Calculated properties

- Ba₂IrZnN in P4/mmm, #123, uniaxially strained by -1% along [110]: r²SCAN mean transverse strain ε_trans 0.355 %
- ZrS₂ in P6₃mc, #186, uniaxially strained by +1.2% along [0001]: HSE06+D3 mean transverse strain ε_trans -0.033 %
- BaAu₂O₄ in I4₁/a, #88, uniaxially strained by +1.2% along [001]: r²SCAN mean transverse strain ε_trans -0.519 %
- hexagonal diamond Si in P63/mmc, +0.5% uniaxial strain along [0001]: r²SCAN mean transverse strain ε_trans -0.068 %
- YTeH in P6̄m2, #187, uniaxially strained by -2.4% along [0001]: r²SCAN mean transverse strain ε_trans 0.538 %
- LiIBr₂ in P6₃/mmc, #194, uniaxially strained by -2% along [11̄00]: r²SCAN mean transverse strain ε_trans 0.447 %
- 1T-PdSe₂, uniaxially strained by -1% along [0001]: r²SCAN mean transverse strain ε_trans 0.163 %
- GaAl₂P₂Sb in I4̄m2, #119, uniaxially strained by -2.4% along [001]: r²SCAN mean transverse strain ε_trans 0.788 %